Ge2TeSe [Pmc21] / GW (G0W0 from PBE) / theoretical direct band gap 0.776 eV
AgVSi2O6 [C2/c] / PBE+U / formation energy per atom -2.60 eV atom⁻¹
Pb2GeSn [P3m1] / PET-MAD-S 1.6 (machine-learned potential) (remark: without LO-TO splitting) / maximum zone-center phonon frequency (no LO-TO splitting) 183 cm-1
Au2P3 [C2/m] / HSEsol (remark: doubtful: the gap is so narrow that the bands may be crossed or inverted) / theoretical direct band gap 0.561 eV
In3GaSe4 [Cmmm], +3% uniaxial strain along [001], other dimensions held / rev-vdW-DF2 / N(E) within ~0.2 eV of E_F 0.377 states/eV per atom
Ti6GaAs [P-6m2], +1% biaxial strain in the (0001) plane / GGA-PBEsol / V/N 15.7 Å³ per atom
In2NSb [R3m], +1.5% uniaxial strain along [11-20], other dimensions held / GGA-PBEsol (remark: doubtful) / mean Fermi velocity ⟨v_F⟩ 5.107 10⁵ m/s
AlSb [F-43m], +1% biaxial strain in the (111) plane / GGA-PBEsol / harmonic average of the effective mass of holes over crystal directions 0.175 m₀ / E_strain 2.022 meV atom⁻¹ / half-trace of the in-plane stress tensor (compression negative) 1.120 GPa; vs experiment: unstrained AlSb (F-43m): hole mass = 0.4 m_e (mean value)
PtPdTe2Se2 [Pm], at 0.5 GPa / GGA-PBE / V/N 22.8 Å³ per atom
TiCrN2 [P4/mmm] / GGA-PBEsol / N(E) within ~0.2 eV of E_F 0.395 states/eV per atom / mean Fermi velocity ⟨v_F⟩ 4.953 10⁵ m/s / spin polarisation near the Fermi level 2.49 % / highest spin moment of any atom 2.303 μB
PtSi [P63mc] / rSCAN / N(E) within ~0.2 eV of E_F 0.306 states/eV per atom / mean Fermi velocity ⟨v_F⟩ 9.791 10⁵ m/s
Y2ScInN4 [R3m] / r²SCAN / harmonic average of the effective mass of holes over crystal directions 0.447 m₀
CaMgAsBr [Pmm2] / PET-OMat-S (machine-learned potential) / V/N 33.4 Å³ per atom
SrCaBr4 [P4/nmm] / r2SCAN+D3(BJ) / m_e* 0.37 m₀
InGaO3 [Cm], -3% biaxial strain in the (100) plane / GGA-PBE / length of lattice vector a 13.12 Å / b lattice parameter 3.129 Å / unit-cell parameter c 6.254 Å / D_calc 6.204 g/cm³ / ⟨d_NN⟩ 1.965 Å / minimum distance from Ga to its nearest neighbors 1.895 Å
NaTl-type LiZn [Fd-3m] / PET-OMat-S (machine-learned potential) / lowest optical-branch frequency at the BZ center (negative for an imaginary mode) 139.3 cm-1